Crystal	Symmetry	Functional	Distance between the Fermi level and the nearest Weyl or Dirac point by r2SCAN [eV]	Separation of the Weyl points nearest the Fermi level by r2SCAN [Å⁻¹]
BaFe$_3$NiP$_{12}$	R$\bar{3}$	r2SCAN with spin-orbit coupling	0.03	0.00